We ran harmonic transition-state theory on optB88-vdW//rev-vdW-DF2 on cyclo[C(CH₂CH₃)CH₂CH₂CH₂CH₂CH₂]* + * → cyclo[C(CH₂CH₃)CH₂CH₂CH₂CH₂CH]* + H* over Ru(101̄5) (remark: the same calculation in rev-vdW-DF2 missed its lab check on barriers) and found that its log₁₀ of the forward rate constant kf (s⁻¹) at 200 °C is 11.2, its log₁₀ of the forward rate constant kf (s⁻¹) at 300 °C is 11.6, its log₁₀ of the forward rate constant kf (s⁻¹) at 400 °C is 11.8 and its log₁₀(k_−1/s⁻¹), reverse step, per site with θ = 1 for each reacting adsorbate, T = 300 °C is 5.1.